First-principles data

| Compound | Space group | Functional | Result |
|---|---|---|---|
| CoPtCu | P4/nmm | DFT (r2SCAN) | cobalt 3d density of states at the Fermi energy per eV per cobalt atom 0.76; platinum 5d density of states at the Fermi energy per eV per platinum atom 0.39; copper 3d density of states at the Fermi energy per eV per copper atom 0.13 |
| Hf₄Ga₂CN | P-3m1, no. 164 | DFT (r2SCAN) | hafnium 5d density of states at the Fermi energy per eV per hafnium atom 0.53; gallium 4s density of states at the Fermi energy per eV per gallium atom 0.016; gallium 4p density of states at the Fermi energy per eV per gallium atom 0.15; carbon 2p density of states at the Fermi energy per eV per carbon atom 0.039; nitrogen 2p density of states at the Fermi energy per eV per nitrogen atom 0.032 |
| Fe₂Ni₉Pd | P4/mmm, no. 123 | DFT (r2SCAN) | iron 3d density of states at the Fermi energy per eV per iron atom 0.28; nickel 3d density of states at the Fermi energy per eV per nickel atom 0.68; palladium 4d density of states at the Fermi energy per eV per palladium atom 0.51 |
| Sc₃Ag₂Zn₉ | Immm, no. 71 | DFT (r2SCAN) | scandium 3d density of states at the Fermi energy per eV per scandium atom 1.30; silver 4d density of states at the Fermi energy per eV per silver atom 0.049; zinc 3d density of states at the Fermi energy per eV per zinc atom 0.009 |
| Cr₃Mn₃P₂ | C2, no. 5 | DFT (r2SCAN) | chromium 3d density of states at the Fermi energy per eV per chromium atom 0.57; manganese 3d density of states at the Fermi energy per eV per manganese atom 0.64; phosphorus 3p density of states at the Fermi energy per eV per phosphorus atom 0.16 |
| Nb₇Fe₆B₈ | P6/m, no. 175 | DFT (r2SCAN) | niobium 4d density of states at the Fermi energy per eV per niobium atom 0.36; iron 3d density of states at the Fermi energy per eV per iron atom 0.54; boron 2p density of states at the Fermi energy per eV per boron atom 0.065 |
| MgCu₂Ga | Fm-3m, no. 225 | DFT (r2SCAN) | copper 3d density of states at the Fermi energy per eV per copper atom 0.062; gallium 4s density of states at the Fermi energy per eV per gallium atom 0.050; gallium 4p density of states at the Fermi energy per eV per gallium atom 0.41 |
| V₆Au₂CN | P4/mmm, no. 123 | DFT (r2SCAN) | vanadium 3d density of states at the Fermi energy per eV per vanadium atom 0.61; gold 5d density of states at the Fermi energy per eV per gold atom 0.087; carbon 2p density of states at the Fermi energy per eV per carbon atom 0.042; nitrogen 2p density of states at the Fermi energy per eV per nitrogen atom 0.066 |